DFT-PBE gives the (1 0 0) surface of MoCoGe2 (space group P2_1) (9.6 Å slab) a vacuum work function of 4.58 eV.
DFT-r2SCAN predicts that the (1 1 0) surface of Al4CoRh2Ru (space group P4mm) (8.3 Å slab) has a vacuum work function of 4.79 eV.
rev-vdW-DF2 gives the (0 1 0) surface of BiPbRh (space group Ima2) (13.4 Å slab) a vacuum work function of 4.11 eV.
DFT-r2SCAN predicts that the (1 1 1) surface of L12 Pd3La (7.2 Å slab) has a vacuum work function of 3.56 eV.
DFT (LDA) predicts that the (11-20) surface of WC-type niobium mononitride (8.9 Å slab) has a vacuum work function of 4.42 eV. In the lab, NbN (phase not stated) shows a work function of 3.92 eV.
DFT-PBE predicts that a (010)-oriented film of CaMgSi (calcium magnesium silicide) (approximately 9 Å thick, with Na on the outermost Mg sites) has a vacuum work function of 2.97 eV.
DFT-PBE predicts that a (11-20)-oriented film of VN (vanadium mononitride) (approximately 8 Å thick, with W on the outermost V sites) (remark: doubtful) has a vacuum work function of 4.80 eV.
DFT-PBEsol gives the (11-20) surface of TaSiC2 (space group R3m) (4.8 Å slab) a vacuum work function of 4.53 eV.